Calculated properties

HSE predicts that the (010) surface of CuPbAsO4 (P-1) (11.4 Å film) has a calculated bandgap energy of 3.32 eV.
HSE gives Pd3Te4 (Fd-3m) a bulk elastic modulus of 82 GPa.
WC predicts that ScZrSi (P4/nmm) (remark: doubtful: it includes the strain energy of another functional's geometry) has a formation energy from the elements of -0.67 eV/atom.
GGA-PBEsol predicts that the (110) surface of Pd7SnP2 (Fmmm) (7.9 Å film) has a work function φ of 4.76 eV.
TASK gives a neutral Fe-on-Al antisite (site 2 of 2) in LaFeAl2O6 (R3) (40-atom cell) (remark: not the ground state) a net spin magnetic moment per cell of 25 μB and a highest spin moment of any atom of 4.199 μB.
r²SCAN+D3(BJ) gives Cl substituting for S (site 1 of 2) in CrS2 (R3m) (1 in 32) (remark: doubtful: the moment doesn't fit the electron count, so bands are partly filled on this k-mesh) a net spin magnetic moment per cell of 1.246 μB and a highest spin moment of any atom of 2.292 μB.
HSE gives a neutral Ge vacancy (site 2 of 4) in Pd3RhGe4 (Pm) (32-site supercell, all Δμ = 0 relative to the elemental phases) (remark: doubtful: it includes the strain energy of another functional's geometry) an E_f of 1.95 eV.
r²SCAN+D3(BJ) predicts that a neutral Te antisite on the I site in Ga2Te2BrI (Cm) (supercell of 36 atoms) has an average outward movement of the atoms coordinating the defect site of -0.104 Å and a largest displacement magnitude among host-lattice atoms of 0.154 Å.